DFT results

Pd2PtCo3O6 (space group C2/m), (100) surface, 14.7 Å film
functional: r²SCAN
near-Fermi-level density of states (DOS, window half-width ≈ 0.2 eV): 0.281 states/eV per atom

caesium graphite (CsC8) (space group P6/mmm), (10-10) surface plane, 4.3 Å film
functional: PBEsol
near-Fermi-level density of states (DOS, window half-width ≈ 0.2 eV): 0.205 states/eV per atom

HfSnCl8 (space group P2)
functional: HSE06@PBE
calculated band gap: 3.73 eV

Mg4Sb2O (space group I4/mmm), (001) surface plane, 14.4 Å film
functional: HSEsol
EA: 4.25 eV

ordered NiGe0.5Si0.5 (space group Pmc21), (010) surface plane, 16.9 Å film
functional: PET-OMat-S (machine-learned potential)
surface energy γ: 1.78 J m⁻²

LaSi2NbO8 (space group I-4m2), (100) surface plane, 10.3 Å film
functional: PBE
remark: doubtful: it includes the strain energy of another functional's geometry
surface energy γ: 0.33 J m⁻²

RbAu4In6 (space group P-6m2), neutral Au-on-In antisite (AuIn) (11-fold site), 33-atom cell, from the pure elements
functional: optB88-vdW
remark: doubtful: it includes the strain energy of another functional's geometry
formation enthalpy: 0.14 eV

Ag3Sb (space group Pmmn), (100) surface plane, 7.2 Å film
functional: PBE+D3(BJ)
near-Fermi-level density of states (DOS, window half-width ≈ 0.2 eV): 0.358 states/eV per atom

CoCuSi2 (space group Pmc21), (010) surface plane, 11.3 Å film
functional: WC
work function φ: 3.89 eV

ordered W0.5Mo0.5Te2 (space group P-6m2)
functional: PBE
remark: doubtful
relative permittivity εr (electronic contribution, averaged over directions): 16.39

Pb3Cd3Se2STe3 (space group Cm)
functional: PBE
mean atomic volume: 28.7 A^3/atom

Ti2HfCN2 (space group Imm2)
functional: PBEsol
a-axis lattice constant: 3.081 angstrom
lattice parameter b: 4.337 angstrom
c: 9.247 angstrom

ordered Cd0.25Hg0.25Mg0.25Zn0.25Se (space group Aem2)
functional: PBEsol
remark: doubtful: it includes the strain energy of another functional's geometry
formation enthalpy: -0.64 eV atom⁻¹

CoNi (space group R-3m)
functional: PBEsol
a-axis lattice constant: 2.449 angstrom
c: 12.08 angstrom
D_calc: 9.339 g cm⁻³
mean nearest-neighbour (NN) spacing: 2.449 angstrom
minimum atomic pair distance r_min: 2.449 angstrom

PtPdGeSi (space group P21/m)
functional: PET-OMat-S (machine-learned potential)
mean atomic volume: 16.0 A^3/atom

ZrMoTe8 (space group P422)
functional: vdW-DF-C09
near-Fermi-level density of states (DOS, window half-width ≈ 0.2 eV): 0.305 states/eV per atom